With LAK ΔSCF on r²SCAN geometries, we obtain for an In atom (with a share of the trapped electrons; neighbours O at 2.14, 2.21, 2.22 and 2.36 Å; H at 1.96 Å; nearest metal Zn at 2.80 Å; 1.93 Å from the defect) at an O vacancy with one H 2.2 Å away (charge -1; as H on metal; the missing O was bonded to 2 In and 1 Ga; the metals nearest to the vacant site are In at 1.4 Å, In at 1.9 Å, Ga at 2.9 Å, Zn at 3.0 Å and Ga at 3.1 Å) in InGaZnO4 (amorphous, low density, 5.53 g/cm³) (remark: not checked against measurements; a learned potential made the glass; it may ionize in a larger cell; metals trap two of the electrons, and in HSE06 such forms are almost never as stable as charge +1; without the cell's charged background, about 0.2 eV higher per unit of positive charge) an In 3d core-level binding energy shift relative to the In average in the defect-free film of -0.50 eV.
Calculations on the reaction O-H* + BH3 → O-BH2* + H2 (first ligand exchange) on hydroxylated HfO2(-111) of the monoclinic phase, with 2.3 terminal and 2.3 bridging OH groups per nm² (1.31 nm² cell) with RPBE//r²SCAN+rVV10 (remark: not checked against measurements) yield a reactant adsorption energy (negative if bound) of -1.22 eV.
With TASK on r²SCAN+rVV10 geometries, we obtain for 2H-stacked MoS2 (P63/mmc) in which vanadium substitutes for 4.17% of the molybdenum atoms (impurity density 7.7×10²⁰ cm⁻³) (bulk layered crystal, periodic array of neutral dopants, at the undoped r2SCAN+rVV10 lattice, no spin-orbit coupling) (remark: not checked against measurements) an energy of the conduction valley at K relative to the valley between Γ and K (undoped host) of -0.072 eV and a change on doping in the energy of the conduction valley at K relative to the valley between Γ and K of -0.014 eV.
With r²SCAN+rVV10 on rescaled PBEsol geometries, we obtain for the step along [1-210] (that of faces tilted towards (10-10)) on the (10-11) surface of Co [P63/mmc] (unreconstructed, terrace ending in a close pair of planes, one layer high, from the vicinal (30-32) surface with terraces 12.5 Å wide, second lowest-energy edge termination in PBEsol, whose least coordinated atom is Co with 6 neighbours) (remark: this method missed its lab check; a single point with large forces left, so relaxing it would change the energy; depends on the convention for the terraces' area, here their perpendicular projection) an energy to form one repeat length of step edge of 416 meV and a step formation energy β per unit length of 168.8 meV/Å.